Computed values

compound; system; functional; remark; initial-state Ga 1s binding-energy shift (relative to its element's mean in the defect-free film) [eV]; initial-state Ga 1s binding-energy shift (relative to the same atom without the defect) [eV]
amorphous oxide of Ga and Zn in the atomic ratio 1:2; "Ga atom (with a share of the trapped electrons; neighbours O at 1.86, 1.87 and 1.99 Å; nearest metal Zn at 2.44 Å; 2.39 Å from the defect) at interstitial H (charge -1; as a hydroxyl; nearest metals Ga at 2.4 Å, Zn at 2.5 Å, Zn at 2.5 Å, Zn at 2.7 Å and Zn at 2.7 Å)"; r2SCAN; "not checked against measurements; a learned potential made the glass; metals trap two of the electrons, and in HSE06 such forms are almost never as stable as charge +1; includes a lasting rearrangement of the glass; without the cell's charged background, about 0.2 eV higher per unit of positive charge; with the core hole its sign may differ"; -0.18; 0.59
amorphous oxide of In and Ga in the atomic ratio 1:2; "Ga atom (bonded to 5 O; 2.57 Å from the defect) at interstitial H (charge -1; as a hydroxyl; nearest metals Ga at 2.5 Å, Ga at 2.6 Å, In at 2.8 Å, In at 3.0 Å and In at 3.1 Å)"; r2SCAN; "not checked against measurements; a learned potential made the glass; metals trap two of the electrons, and in HSE06 such forms are almost never as stable as charge +1; includes a lasting rearrangement of the glass; without the cell's charged background, about 0.2 eV higher per unit of positive charge; with the core hole its sign may differ"; -0.39; -0.27
a-InGaZnO (In:Ga:Zn = 1:1:2); "Ga atom (bonded to 4 O; 3.17 Å from the defect) at an O vacancy (charge +2; the missing O was bonded to 1 In and 2 Ga; nearest metals Ga at 1.8 Å, In at 2.4 Å, Ga at 2.7 Å, Ga at 3.2 Å and In at 3.6 Å)"; r2SCAN; "not checked against measurements; a learned potential made the glass; without the cell's charged background, about 0.2 eV higher per unit of positive charge; with the core hole its sign may differ"; 0.10; 0.43
Ga2O3 (amorphous); "Ga atom (bonded to 5 O; 3.75 Å from the defect) at interstitial H (charge -1; as a hydroxyl; nearest metals Ga at 2.4 Å, Ga at 2.6 Å, Ga at 2.8 Å, Ga at 2.8 Å and Ga at 2.9 Å)"; r2SCAN; "not checked against measurements; a learned potential made the glass; metals trap two of the electrons; without the cell's charged background, about 0.2 eV higher per unit of positive charge; with the core hole its sign may differ"; 0.33; 0.11
amorphous In-Ga oxide (In:Ga = 1:5); "Ga atom (bonded to 4 O; 3.76 Å from the defect) at an O vacancy holding one H (charge +1; as H on metal; the missing O was bonded to 1 In and 2 Ga; nearest metals Ga at 1.7 Å, Ga at 1.8 Å, In at 2.6 Å, Ga at 3.3 Å and In at 3.7 Å)"; r2SCAN; "not checked against measurements; a learned potential made the glass; without the cell's charged background, about 0.2 eV higher per unit of positive charge; with the core hole its sign may differ"; 0.13; 0.06
amorphous oxide of Ga and Zn in the atomic ratio 1:1; "Ga atom (bonded to 4 O; 3.04 Å from the defect) at interstitial H (charge -1; as a hydroxyl; nearest metals Zn at 2.4 Å, Zn at 2.5 Å, Ga at 2.6 Å, Zn at 2.7 Å and Ga at 2.9 Å)"; r2SCAN; "not checked against measurements; a learned potential made the glass; metals trap two of the electrons; without the cell's charged background, about 0.2 eV higher per unit of positive charge; with the core hole its sign may differ"; 0.27; 0.06
amorphous oxide of In and Ga in the atomic ratio 1:1; "Ga atom (bonded to 4 O; 3.45 Å from the defect) at interstitial H (charge -1; as a hydroxyl; nearest metals Ga at 2.3 Å, Ga at 2.6 Å, In at 2.6 Å, In at 2.9 Å and Ga at 3.1 Å)"; r2SCAN; "not checked against measurements; a learned potential made the glass; metals trap two of the electrons, and in HSE06 such forms are almost never as stable as charge +1; includes a lasting rearrangement of the glass; without the cell's charged background, about 0.2 eV higher per unit of positive charge; with the core hole its sign may differ"; 0.35; 0.11
a-InGaZnO (In:Ga:Zn = 1:4:1); "Ga atom (bonded to 4 O; to 5 O without the defect; 2.47 Å from the defect) at an O vacancy holding one H (charge +1; as H on metal; the missing O was bonded to 1 In and 3 Ga; nearest metals Ga at 1.9 Å, Ga at 2.1 Å, Ga at 2.5 Å, In at 2.5 Å and Ga at 3.2 Å)"; r2SCAN; "not checked against measurements; a learned potential made the glass; without the cell's charged background, about 0.2 eV higher per unit of positive charge; with the core hole its sign may differ"; 0.19; 0.31
amorphous oxide of Ga and Zn in the atomic ratio 2:1; "Ga atom (bonded to 5 O; 3.67 Å from the defect) at an O vacancy holding one H (charge -1; as H on metal; the missing O was bonded to 3 Ga; nearest metals Ga at 1.5 Å, Ga at 1.7 Å, Ga at 2.1 Å, Zn at 3.6 Å and Ga at 3.6 Å)"; r2SCAN; "not checked against measurements; a learned potential made the glass; metals trap two of the electrons; without the cell's charged background, about 0.2 eV higher per unit of positive charge; with the core hole its sign may differ"; -0.47; -0.09
a-InGaZnO (In:Ga:Zn = 2:3:1); "Ga atom (bonded to 5 O and 1 H; to 6 O without the defect; 2.16 Å from the defect) at an O vacancy holding one H (charge +1; as H on metal; the missing O was bonded to 2 In and 2 Ga; nearest metals Ga at 1.9 Å, Ga at 2.2 Å, In at 2.4 Å, In at 2.4 Å and Zn at 3.5 Å)"; r2SCAN; "not checked against measurements; a learned potential made the glass; without the cell's charged background, about 0.2 eV higher per unit of positive charge; with the core hole its sign may differ"; 0.02; 0.35
amorphous In-Ga oxide (In:Ga = 2:1); "Ga atom (neighbours O at 1.82, 1.84 and 1.90 Å; H at 1.57 Å; nearest metal In at 3.04 Å; 1.57 Å from the defect) at an O vacancy holding one H (charge +1; as H on metal; the missing O was bonded to 2 In and 2 Ga; nearest metals In at 1.9 Å, Ga at 2.0 Å, In at 2.1 Å, Ga at 2.9 Å and Ga at 3.6 Å)"; r2SCAN; "not checked against measurements; a learned potential made the glass; includes a lasting rearrangement of the glass; without the cell's charged background, about 0.2 eV higher per unit of positive charge; with the core hole its sign may differ"; 0.10; 0.14
a-InGaZnO (In:Ga:Zn = 2:1:2); "Ga atom (bonded to 4 O; 2.70 Å from the defect) at interstitial H (charge -1; as H on metal; nearest metals In at 1.8 Å, In at 2.2 Å, Ga at 2.7 Å, Zn at 2.8 Å and Ga at 2.9 Å)"; r2SCAN; "not checked against measurements; a learned potential made the glass; usually not the lowest form at this charge; without the cell's charged background, about 0.2 eV higher per unit of positive charge; with the core hole its sign may differ"; -0.12; -0.18
amorphous oxide of Ga and Zn in the atomic ratio 5:1; "Ga atom (bonded to 5 O; 2.55 Å from the defect) at an O vacancy holding two H (charge +2; as one H on metal and a hydroxyl; the missing O was bonded to 3 Ga; nearest metals Ga at 1.8 Å, Ga at 1.8 Å, Ga at 2.5 Å, Ga at 3.3 Å and Ga at 3.4 Å)"; r2SCAN; "not checked against measurements; a learned potential made the glass; without the cell's charged background, about 0.2 eV higher per unit of positive charge; with the core hole its sign may differ"; 0.35; 0.25
amorphous oxide of In and Ga in the atomic ratio 3:1; "Ga atom (bonded to 4 O; 3.52 Å from the defect) at interstitial H (charge +1; as a hydroxyl; nearest metals In at 2.5 Å, In at 2.7 Å, In at 2.9 Å, In at 3.0 Å and In at 3.1 Å)"; r2SCAN; "not checked against measurements; a learned potential made the glass; without the cell's charged background, about 0.2 eV higher per unit of positive charge; with the core hole its sign may differ"; -0.07; 0.10
amorphous In-Ga-Zn oxide (In:Ga:Zn = 3:2:1); "Ga atom (bonded to 4 O; 3.63 Å from the defect) at an O vacancy (charge 0; the missing O was bonded to 3 In and 1 Zn; nearest metals In at 1.9 Å, Zn at 1.9 Å, In at 2.1 Å, In at 3.2 Å and Zn at 3.5 Å)"; r2SCAN; "not checked against measurements; a learned potential made the glass; it may ionize in a larger cell; with the core hole its sign may differ"; -0.20; 0.02
a-InGaZnO (In:Ga:Zn = 3:1:1); "Ga atom (bonded to 6 O; to 5 O without the defect; 2.45 Å from the defect) at an O vacancy holding two H (charge +2; as one H on metal and a hydroxyl; the missing O was bonded to 2 In and 1 Ga; nearest metals Ga at 1.7 Å, In at 2.3 Å, In at 2.9 Å, In at 3.3 Å and Zn at 3.4 Å)"; r2SCAN; "not checked against measurements; a learned potential made the glass; includes a lasting rearrangement of the glass; without the cell's charged background, about 0.2 eV higher per unit of positive charge; with the core hole its sign may differ"; 0.30; 0.28